the reaction cyclo[CH(SiI3)CHCHCHCH]* → (Cp)* + SiI3* on Si-terminated Mo3Si(110) was studied in r2SCAN+rVV10//rev-vdW-DF2 (remark: not checked against measurements), where its energy of reaction with all species adsorbed separately equals -0.60 eV. Within HSE06, Hf-site Al (AlHf) in monoclinic hafnium(IV) oxide [P21/c] (charge 0, spin 1/2, about C1 symmetry, nucleus: Hf with 7 O at 2.04 to 2.29 Å, 2.29 Å from the atom with the most spin) (remark: a lower, rearranged state exists) is found to have an integrated spin magnetization in the atom's Voronoi volume of -0.011 electrons, a p-orbital spin population in the atom's PAW sphere of -0.001 electrons and an integrated d spin density inside the atomic PAW sphere of -0.010 electrons. Ga-site B complexed with the As vacancy (BGa–VAs) in GaAs (gallium monoarsenide) (minimum-energy configuration at every charge state) was studied in DD-r2SCAN, where its (+3/+1) thermodynamic transition level above the valence band edge equals 0.07 eV, its pressure coefficient of the (+3/+1) transition level relative to the valence band maximum equals -96 meV/GPa and its pressure coefficient of the energy separation from the (+3/+1) level up to the CBM equals 210 meV/GPa. A Ga atom (bonded to 4 O at 1.85 to 1.88 Å) in low-density amorphous structure of InGaZnO4 at 5.24 grams per cubic centimetre (sample 8, generated by quenching, no defect introduced) was studied in r2SCAN (remark: such values missed their lab check; a learned potential made the glass), where its ⁷¹Ga QCC (C_Q) equals -6.8 MHz and its electric field gradient asymmetry parameter equals 0.14.